First-principles data

* SnS-type SiGeSeTe monolayer in which Si and Se sit on the upper side and Ge and Te on the lower side, relaxed from a polar start: DFT-LDA (remark: not checked against measurements; the polarization's branch is taken from another method; another form is lower than the polar one) in-plane 2D polarization 367 pC/m, effective charge of a metal atom over its polar displacement 6.2 e